First-principles data

crystal; space group; system; method; remark; vF (Fermi-surface average) [×10⁵ m/s]
Nb₃Te₄; P6₃/m, #176; cell and coordinates from the r²SCAN meta-GGA; LAK; without dispersion, so weakly bound layers or chains may lie too far apart; 2.79
CsCl-type nickel beryllide; -; cell and coordinates from the r²SCAN meta-GGA; DFT-PBEsol; the lattice has imaginary phonons at 295 K in one or more functionals; 6.22
LuPdIn; P6̄2m, #189; cell and coordinates from the r²SCAN meta-GGA; r2SCAN + SOC; -; 5.22
Y₅Al₃C₄; P4/mbm, #127; cell and coordinates from the r²SCAN meta-GGA; DFT-HSE06; -; 3.73